Calculated properties

According to PBE, AlTaO4 in Cm (Cm order with 50% unlike pairs) has an energy relative to the Cmc21 ordering of -37.65 meV atom⁻¹.